First-principles data

* cubic CoRhZnGa [F-43m]: r2SCAN elastic constant (C11) 237 GPa, elastic constant (C12) 137 GPa, elastic constant (C44) 109 GPa
* Pt9Sn2Sb [P4/mmm]: r2SCAN elastic constant (C11) 281 GPa, elastic constant (C12) 184 GPa, elastic constant (C13) 188 GPa, elastic constant (C33) 279 GPa, elastic constant (C44) 58.9 GPa, elastic constant (C66) 51.8 GPa
* trigonal La2Pd4AlSn [P-3m1]: r2SCAN elastic constant (C11) 147 GPa, elastic constant (C12) 83.5 GPa, elastic constant (C13) 64.7 GPa, elastic constant (C33) 103 GPa, elastic constant (C44) 29.2 GPa, elastic constant (C14) -1.6 GPa
* orthorhombic Ir2AuZn3 [Cmmm]: r2SCAN elastic constant (C44) 104 GPa, elastic constant (C55) 109 GPa, elastic constant (C66) 60.6 GPa
* monoclinic Mn2VSe3 [P21/m]: r2SCAN+rVV10 elastic constant (C46) 12.2 GPa
* Ba2ScP2 [Ibam]: r2SCAN+rVV10 elastic constant (C44) 15.0 GPa, elastic constant (C55) 18.7 GPa, elastic constant (C66) 17.3 GPa
* orthorhombic La2Pt5Si [Imm2]: r2SCAN elastic constant (C44) 2.7 GPa, elastic constant (C55) 34.3 GPa, elastic constant (C66) 33.0 GPa
* hexagonal BaHfAs2 [P63/mmc]: r2SCAN+rVV10 elastic constant (C11) 111 GPa, elastic constant (C12) 44.7 GPa, elastic constant (C13) 50.1 GPa, elastic constant (C33) 137 GPa, elastic constant (C44) 56.5 GPa
* tetragonal MgNiGa5 [P4/mmm]: r2SCAN elastic constant (C11) 133 GPa, elastic constant (C12) 42.8 GPa, elastic constant (C13) 63.3 GPa, elastic constant (C33) 114 GPa, elastic constant (C44) 12.8 GPa, elastic constant (C66) 15.0 GPa
* hexagonal Zr3V2Ga3 [P63/mcm]: r2SCAN elastic constant (C11) 235 GPa, elastic constant (C12) 103 GPa, elastic constant (C13) 39.4 GPa, elastic constant (C33) 212 GPa, elastic constant (C44) 63.7 GPa
* cubic Mg4Ir7Sb6 [Im-3m]: r2SCAN elastic constant (C11) 265 GPa, elastic constant (C12) 97.0 GPa, elastic constant (C44) 68.1 GPa
* orthorhombic CaRh2Al3 [Cmcm]: r2SCAN elastic constant (C11) 104 GPa, elastic constant (C12) 80.3 GPa, elastic constant (C13) 46.6 GPa, elastic constant (C22) 169 GPa, elastic constant (C23) 77.2 GPa, elastic constant (C33) 257 GPa